Computed values

Sc2AsS [P63/mmc], (10-10) surface by PET-MAD, on structures that it relaxed and DFT didn't (remark: on (10−10), N next to Sc, H to As and Sc) => energy barrier for NH3(ads) dissociation from a machine learning force field (MLFF), with structures optimised by the same model 0.99 eV, ETS for NH3 dissociation (relaxed and evaluated with an ML potential) -0.31 eV, E_ads(dissociated NH3, adjacent fragments, MLIP//MLIP) -0.79 eV